Relaxed structures from a DFT study of the etch step *RuO + *O → RuO2(g) (the Ru is an adatom, and takes O from the terrace) on Ru(10-10) with 9.8 O per nm² on its terrace

They can include metastable forms and reference structures, such as a clean host or a free molecule. Learned potentials proposed many of the starting structures, and made any amorphous part.

A slab (O10Ru65, net moment 4.4 μB), relaxed in r2SCAN+rVV10 with the first 32 atoms held:
75
Lattice="10.788 0 0 -5.394 8.5036 0 0 0 22.5" pbc="T T F"
Ru 0 1.063 6
Ru 2.697 1.063 6
Ru 5.394 1.063 6
Ru 8.091 1.063 6
Ru -2.697 5.315 6
Ru 0 5.315 6
Ru 2.697 5.315 6
Ru 5.394 5.315 6
Ru -1.349 3.189 6.779
Ru 1.349 3.189 6.779
Ru 4.046 3.189 6.779
Ru 6.743 3.189 6.779
Ru -4.045 7.441 6.779
Ru -1.348 7.441 6.779
Ru 1.349 7.441 6.779
Ru 4.046 7.441 6.779
Ru 1.349 1.063 8.336
Ru 4.045 1.063 8.336
Ru 6.743 1.063 8.336
Ru 9.44 1.063 8.336
Ru -1.349 5.315 8.336
Ru 1.349 5.315 8.336
Ru 4.046 5.315 8.336
Ru 6.743 5.315 8.336
Ru 0 3.189 9.114
Ru 2.697 3.189 9.114
Ru 5.394 3.189 9.114
Ru 8.091 3.189 9.114
Ru -2.697 7.441 9.114
Ru 0 7.441 9.114
Ru 2.697 7.441 9.114
Ru 5.394 7.441 9.114
Ru 0.027 1.055 10.674
Ru 2.705 1.051 10.701
Ru 5.386 1.051 10.701
Ru 8.064 1.055 10.674
Ru -2.694 5.313 10.705
Ru -0.003 5.313 10.705
Ru 2.678 5.32 10.667
Ru 5.413 5.32 10.667
Ru -1.349 3.174 11.441
Ru 1.352 3.163 11.434
Ru 6.739 3.163 11.434
Ru -1.349 7.447 11.413
Ru 4.045 7.484 11.438
Ru 4.046 3.161 11.474
Ru -4.038 7.45 11.524
Ru 1.341 7.449 11.524
Ru 4.046 5.386 12.819
Ru 4.046 1.02 13.041
Ru 1.263 1.077 13.042
Ru 6.828 1.077 13.042
Ru 1.338 5.294 12.971
Ru 6.753 5.294 12.971
Ru -1.348 5.405 12.974
Ru 9.439 1.029 13.184
Ru -0.068 3.223 13.746
Ru 8.159 3.223 13.746
Ru 2.816 3.272 13.801
Ru 5.275 3.272 13.801
Ru -2.801 7.471 13.868
Ru 0.104 7.471 13.868
Ru 2.645 7.27 13.967
Ru 5.446 7.27 13.967
O 0.057 1.42 14.601
O 8.034 1.42 14.601
O 1.334 4.244 14.719
O 6.757 4.244 14.719
O -1.349 4.42 14.729
O 4.045 0.013 14.794
Ru 4.045 5.136 15.204
O -3.961 7.397 15.318
O 1.264 7.397 15.318
O 4.045 7.046 15.436
O 4.045 3.208 15.457

A slab (O10Ru65), relaxed in r2SCAN+rVV10 with the first 32 atoms held:
75
Lattice="10.788 0 0 -5.394 8.5036 0 0 0 22.5" pbc="T T F"
Ru 0 1.063 6
Ru 2.697 1.063 6
Ru 5.394 1.063 6
Ru 8.091 1.063 6
Ru -2.697 5.315 6
Ru 0 5.315 6
Ru 2.697 5.315 6
Ru 5.394 5.315 6
Ru -1.349 3.189 6.779
Ru 1.349 3.189 6.779
Ru 4.046 3.189 6.779
Ru 6.743 3.189 6.779
Ru -4.045 7.441 6.779
Ru -1.348 7.441 6.779
Ru 1.349 7.441 6.779
Ru 4.046 7.441 6.779
Ru 1.349 1.063 8.336
Ru 4.045 1.063 8.336
Ru 6.743 1.063 8.336
Ru 9.44 1.063 8.336
Ru -1.349 5.315 8.336
Ru 1.349 5.315 8.336
Ru 4.046 5.315 8.336
Ru 6.743 5.315 8.336
Ru 0 3.189 9.114
Ru 2.697 3.189 9.114
Ru 5.394 3.189 9.114
Ru 8.091 3.189 9.114
Ru -2.697 7.441 9.114
Ru 0 7.441 9.114
Ru 2.697 7.441 9.114
Ru 5.394 7.441 9.114
Ru 0.027 1.055 10.673
Ru 2.705 1.051 10.7
Ru 5.386 1.051 10.7
Ru 8.064 1.055 10.673
Ru -2.694 5.313 10.705
Ru -0.003 5.313 10.705
Ru 2.678 5.319 10.665
Ru 5.413 5.319 10.665
Ru -1.349 3.174 11.441
Ru 1.352 3.163 11.433
Ru 6.739 3.163 11.433
Ru -1.348 7.447 11.412
Ru 4.046 7.484 11.437
Ru 4.045 3.16 11.473
Ru -4.038 7.449 11.523
Ru 1.341 7.449 11.523
Ru 4.045 5.386 12.816
Ru 4.045 1.022 13.042
Ru 1.263 1.076 13.042
Ru 6.829 1.076 13.042
Ru 1.338 5.294 12.971
Ru 6.753 5.294 12.971
Ru -1.349 5.406 12.974
Ru 9.44 1.028 13.185
Ru -0.067 3.223 13.745
Ru 8.158 3.223 13.745
Ru 2.816 3.275 13.801
Ru 5.275 3.274 13.801
Ru -2.801 7.472 13.868
Ru 0.104 7.472 13.867
Ru 2.646 7.269 13.967
Ru 5.444 7.269 13.967
O 0.057 1.422 14.601
O 8.034 1.422 14.601
O 1.333 4.245 14.718
O 6.758 4.245 14.718
O -1.349 4.42 14.728
O 4.046 0.013 14.794
Ru 4.046 5.141 15.201
O -3.961 7.399 15.318
O 1.264 7.398 15.318
O 4.045 7.048 15.437
O 4.046 3.214 15.457

A slab (O10Ru65, net moment 3.5 μB), relaxed in r2SCAN+rVV10 with the first 32 atoms held:
75
Lattice="10.788 0 0 -5.394 8.5036 0 0 0 22.5" pbc="T T F"
Ru 0 1.063 6
Ru 2.697 1.063 6
Ru 5.394 1.063 6
Ru 8.091 1.063 6
Ru -2.697 5.315 6
Ru 0 5.315 6
Ru 2.697 5.315 6
Ru 5.394 5.315 6
Ru -1.349 3.189 6.779
Ru 1.349 3.189 6.779
Ru 4.046 3.189 6.779
Ru 6.743 3.189 6.779
Ru -4.045 7.441 6.779
Ru -1.348 7.441 6.779
Ru 1.349 7.441 6.779
Ru 4.046 7.441 6.779
Ru 1.349 1.063 8.336
Ru 4.045 1.063 8.336
Ru 6.743 1.063 8.336
Ru 9.44 1.063 8.336
Ru -1.349 5.315 8.336
Ru 1.349 5.315 8.336
Ru 4.046 5.315 8.336
Ru 6.743 5.315 8.336
Ru 0 3.189 9.114
Ru 2.697 3.189 9.114
Ru 5.394 3.189 9.114
Ru 8.091 3.189 9.114
Ru -2.697 7.441 9.114
Ru 0 7.441 9.114
Ru 2.697 7.441 9.114
Ru 5.394 7.441 9.114
Ru -0.002 1.071 10.661
Ru 2.699 1.067 10.66
Ru 5.389 1.067 10.652
Ru 8.09 1.074 10.656
Ru -2.694 5.307 10.708
Ru -0.017 5.299 10.671
Ru 2.699 5.321 10.671
Ru 5.405 5.327 10.67
Ru 4.046 3.165 11.415
Ru -4.043 7.465 11.427
Ru -1.35 7.459 11.424
Ru 1.343 7.458 11.423
Ru 4.053 7.455 11.446
Ru -1.34 3.167 11.514
Ru 1.36 3.166 11.454
Ru 6.718 3.166 11.494
Ru 4.029 5.256 12.941
Ru -1.329 5.317 12.964
Ru 1.375 5.309 12.959
Ru 6.732 5.299 12.952
Ru 1.314 1.079 13.116
Ru 6.739 1.055 13.067
Ru 9.437 1.092 13.109
Ru 4.035 1.15 13.112
Ru 0.015 7.407 13.696
Ru 2.69 3.245 13.769
Ru -2.716 7.386 13.778
Ru 2.683 7.395 13.798
Ru 5.365 7.35 13.842
Ru 5.422 3.298 13.898
Ru -0.034 3.345 13.98
Ru 8.161 3.342 13.987
O 5.397 0.719 14.535
O 8.065 0.76 14.526
O -0.016 0.738 14.559
O 2.691 0.743 14.552
O -1.272 6.334 14.716
O 6.735 6.252 14.725
Ru 2.73 5.286 15.138
O 6.626 3.429 15.241
O -1.298 3.498 15.344
O 3.86 6.864 15.31
O 1.616 3.687 15.36

A slab (O10Ru65), relaxed in r2SCAN+rVV10 with the first 32 atoms held:
75
Lattice="10.788 0 0 -5.394 8.5036 0 0 0 22.5" pbc="T T F"
Ru 0 1.063 6
Ru 2.697 1.063 6
Ru 5.394 1.063 6
Ru 8.091 1.063 6
Ru -2.697 5.315 6
Ru 0 5.315 6
Ru 2.697 5.315 6
Ru 5.394 5.315 6
Ru -1.349 3.189 6.779
Ru 1.349 3.189 6.779
Ru 4.046 3.189 6.779
Ru 6.743 3.189 6.779
Ru -4.045 7.441 6.779
Ru -1.348 7.441 6.779
Ru 1.349 7.441 6.779
Ru 4.046 7.441 6.779
Ru 1.349 1.063 8.336
Ru 4.045 1.063 8.336
Ru 6.743 1.063 8.336
Ru 9.44 1.063 8.336
Ru -1.349 5.315 8.336
Ru 1.349 5.315 8.336
Ru 4.046 5.315 8.336
Ru 6.743 5.315 8.336
Ru 0 3.189 9.114
Ru 2.697 3.189 9.114
Ru 5.394 3.189 9.114
Ru 8.091 3.189 9.114
Ru -2.697 7.441 9.114
Ru 0 7.441 9.114
Ru 2.697 7.441 9.114
Ru 5.394 7.441 9.114
Ru -0.002 1.071 10.66
Ru 2.699 1.067 10.659
Ru 5.388 1.066 10.651
Ru 8.09 1.074 10.655
Ru -2.695 5.308 10.707
Ru -0.017 5.3 10.671
Ru 2.699 5.322 10.671
Ru 5.405 5.327 10.669
Ru 4.045 3.164 11.415
Ru -4.043 7.465 11.426
Ru -1.351 7.459 11.423
Ru 1.343 7.459 11.422
Ru 4.052 7.455 11.446
Ru -1.341 3.167 11.513
Ru 1.36 3.166 11.454
Ru 6.718 3.166 11.492
Ru 4.029 5.256 12.94
Ru -1.329 5.317 12.963
Ru 1.375 5.309 12.958
Ru 6.731 5.298 12.951
Ru 1.313 1.08 13.117
Ru 6.739 1.055 13.068
Ru 9.436 1.094 13.11
Ru 4.035 1.151 13.114
Ru 0.014 7.407 13.695
Ru 2.689 3.245 13.769
Ru 5.364 7.349 13.842
Ru -2.717 7.385 13.778
Ru 2.683 7.396 13.798
Ru 5.42 3.298 13.896
Ru -0.034 3.345 13.979
Ru 8.16 3.343 13.986
O 5.396 0.716 14.536
O 8.064 0.759 14.527
O -0.017 0.736 14.559
O 2.691 0.741 14.552
O -1.273 6.334 14.715
O 6.733 6.252 14.724
Ru 2.729 5.286 15.138
O 6.625 3.428 15.239
O -1.299 3.498 15.342
O 3.861 6.864 15.309
O 1.616 3.687 15.36

A slab (O10Ru65, net moment 3.5 μB), relaxed in r2SCAN+rVV10 with the first 32 atoms held:
75
Lattice="10.788 0 0 -5.394 8.5036 0 0 0 22.5" pbc="T T F"
Ru 0 1.063 6
Ru 2.697 1.063 6
Ru 5.394 1.063 6
Ru 8.091 1.063 6
Ru -2.697 5.315 6
Ru 0 5.315 6
Ru 2.697 5.315 6
Ru 5.394 5.315 6
Ru -1.349 3.189 6.779
Ru 1.349 3.189 6.779
Ru 4.046 3.189 6.779
Ru 6.743 3.189 6.779
Ru -4.045 7.441 6.779
Ru -1.348 7.441 6.779
Ru 1.349 7.441 6.779
Ru 4.046 7.441 6.779
Ru 1.349 1.063 8.336
Ru 4.045 1.063 8.336
Ru 6.743 1.063 8.336
Ru 9.44 1.063 8.336
Ru -1.349 5.315 8.336
Ru 1.349 5.315 8.336
Ru 4.046 5.315 8.336
Ru 6.743 5.315 8.336
Ru 0 3.189 9.114
Ru 2.697 3.189 9.114
Ru 5.394 3.189 9.114
Ru 8.091 3.189 9.114
Ru -2.697 7.441 9.114
Ru 0 7.441 9.114
Ru 2.697 7.441 9.114
Ru 5.394 7.441 9.114
Ru 0.003 1.055 10.661
Ru 2.698 1.051 10.656
Ru 5.399 1.059 10.652
Ru 8.089 1.059 10.659
Ru -2.7 5.322 10.708
Ru -0.011 5.303 10.669
Ru 2.695 5.309 10.671
Ru 5.411 5.33 10.671
Ru -1.351 3.164 11.426
Ru 1.342 3.175 11.446
Ru 4.051 3.171 11.423
Ru 6.744 3.17 11.424
Ru 1.349 7.465 11.415
Ru -4.054 7.462 11.515
Ru -1.323 7.463 11.494
Ru 4.034 7.464 11.454
Ru 1.365 5.373 12.941
Ru -1.337 5.33 12.952
Ru 4.019 5.32 12.958
Ru 6.723 5.312 12.963
Ru 1.351 1.033 13.109
Ru 6.752 0.976 13.111
Ru 9.475 1.048 13.116
Ru 4.049 1.071 13.067
Ru 5.379 3.222 13.696
Ru 2.711 3.235 13.798
Ru 8.11 3.243 13.777
Ru 0.029 3.279 13.842
Ru 2.704 7.385 13.769
Ru -0.027 7.331 13.897
Ru -2.767 7.287 13.987
Ru 5.429 7.285 13.98
O 2.724 1.366 14.526
O 5.391 1.407 14.535
O 0.017 1.388 14.559
O 8.097 1.381 14.551
O 6.667 4.296 14.716
O -1.341 4.377 14.725
Ru 2.665 5.344 15.138
O -1.232 7.201 15.24
O 1.534 3.767 15.31
O -4.095 7.13 15.344
O 3.779 6.943 15.359

A slab (O10Ru65), relaxed in r2SCAN+rVV10 with the first 32 atoms held:
75
Lattice="10.788 0 0 -5.394 8.5036 0 0 0 22.5" pbc="T T F"
Ru 0 1.063 6
Ru 2.697 1.063 6
Ru 5.394 1.063 6
Ru 8.091 1.063 6
Ru -2.697 5.315 6
Ru 0 5.315 6
Ru 2.697 5.315 6
Ru 5.394 5.315 6
Ru -1.349 3.189 6.779
Ru 1.349 3.189 6.779
Ru 4.046 3.189 6.779
Ru 6.743 3.189 6.779
Ru -4.045 7.441 6.779
Ru -1.348 7.441 6.779
Ru 1.349 7.441 6.779
Ru 4.046 7.441 6.779
Ru 1.349 1.063 8.336
Ru 4.045 1.063 8.336
Ru 6.743 1.063 8.336
Ru 9.44 1.063 8.336
Ru -1.349 5.315 8.336
Ru 1.349 5.315 8.336
Ru 4.046 5.315 8.336
Ru 6.743 5.315 8.336
Ru 0 3.189 9.114
Ru 2.697 3.189 9.114
Ru 5.394 3.189 9.114
Ru 8.091 3.189 9.114
Ru -2.697 7.441 9.114
Ru 0 7.441 9.114
Ru 2.697 7.441 9.114
Ru 5.394 7.441 9.114
Ru 0.002 1.055 10.66
Ru 2.698 1.052 10.655
Ru 5.399 1.06 10.651
Ru 8.089 1.059 10.659
Ru -2.7 5.322 10.707
Ru -0.011 5.302 10.669
Ru 2.695 5.309 10.671
Ru 5.411 5.329 10.671
Ru -1.351 3.165 11.426
Ru 1.342 3.175 11.446
Ru 4.051 3.171 11.422
Ru 6.744 3.17 11.424
Ru 1.348 7.466 11.415
Ru -4.054 7.463 11.513
Ru -1.324 7.463 11.492
Ru 4.034 7.464 11.453
Ru 1.365 5.373 12.941
Ru -1.338 5.331 12.951
Ru 4.019 5.321 12.958
Ru 6.722 5.313 12.963
Ru 1.35 1.031 13.109
Ru 6.751 0.976 13.114
Ru 9.473 1.047 13.116
Ru 4.048 1.071 13.067
Ru 5.378 3.223 13.696
Ru 2.71 3.235 13.798
Ru 8.109 3.244 13.777
Ru 0.029 3.281 13.842
Ru 2.704 7.385 13.769
Ru -0.027 7.331 13.896
Ru -2.768 7.287 13.985
Ru 5.429 7.285 13.98
O 2.722 1.368 14.525
O 5.389 1.409 14.536
O 0.017 1.389 14.558
O 8.097 1.383 14.552
O 6.666 4.296 14.715
O -1.342 4.377 14.724
Ru 2.665 5.344 15.138
O -1.233 7.201 15.238
O 1.535 3.767 15.311
O -4.095 7.13 15.343
O 3.78 6.943 15.359
